r2SCAN+D3(BJ) run on Sn2TeSe5S (Cm) finished: calculated density = 5.524 g/cm3, mean nearest-neighbor separation = 2.668 Å, lattice parameter a = 6.658 Å, length of lattice vector b = 11.50 Å, unit-cell edge length c = 6.220 Å, β (conventional cell) = 90.52 deg
DFT (PBEsol) run on Na2CuAg3Cl6 (C2) finished: calculated density = 3.573 g/cm3, mean nearest-neighbor separation = 2.453 Å, lattice parameter a = 12.57 Å, length of lattice vector b = 6.024 Å, unit-cell edge length c = 8.144 Å, β (conventional cell) = 103.3 deg